Compound, System, Functional, Remark, log10(ν / s⁻¹) of the reaction out of the adsorbed state at 250 °C, "log10 of the first-order rate constant for reaction of the adsorbed species, in s⁻¹, at 250 °C"
amorphous SiO2 surface bearing 4.1 OH groups per nm², "reaction O-H* + CoCp(CO)2 → O-Co(CO)2* + CpH (CoCp(CO)2 = dicarbonyl(cyclopentadienyl)cobalt) at a full inhibitor layer of acetic acid (bound by AcOH + OH* → C2H3O2* + H2O; 3.4 per nm²), less one molecule per cell,, A = 1.45 nm², P = 10 Pa", transition-state theory on r2SCAN+rVV10, not checked against measurements; one patch of a glass that a learned potential made; the slab has a lower form; with estimated vibrations, 12.8, -7.4
bare Ru(0001), "reaction RuO4 → RuO4* (between the inhibitors) at a full inhibitor layer of 1-hexyne (bound by BuCCH → C6H9* + ½ H2; 6.3 per nm²), less one molecule per cell,, 1.57 nm² cell, gas at 10 Pa", transition-state theory on r2SCAN+rVV10, "not checked against measurements; from a constrained structure, not a true saddle; the adsorbed precursor is ionized, so this holds only at about one per cell; the top may be a constrained point on the way into the layer; with estimated vibrations", 12.1, 9.9
clean (100) surface of TiN, "reaction Ru(cymene)(chd) → Ru(chd)* + cymene* (Ru(cymene)(chd) = (1,3-cyclohexadiene)(p-cymene)ruthenium) at a full inhibitor layer of acetylacetone (enol) (bound by Hacac → C5H7O2* + ½ H2; 3.4 per nm²), A = 1.78 nm², P = 10 Pa", transition-state theory on r2SCAN+rVV10, "not checked against measurements; a structure isn't fully relaxed; a surface atom is drawn up, over an unknown barrier; from a constrained structure, not a true saddle; its electronic state is in doubt; the top may be a constrained point on the way into the layer; with estimated vibrations", 12.6, -59.2
bare (110) face of tungsten, "reaction SiH2(NEt2)2 → SiH2(NEt2)* + NEt2* (SiH2(NEt2)2 = bis(diethylamino)silane) at a full inhibitor layer of aniline (bound by aniline → C6H6N* + ½ H2; 2.7 per nm²), A = 1.48 nm², P = 10 Pa", transition-state theory on r2SCAN+rVV10, "not checked against measurements; the inhibitors move aside, over an unknown barrier; with estimated vibrations", 12.2, -8.0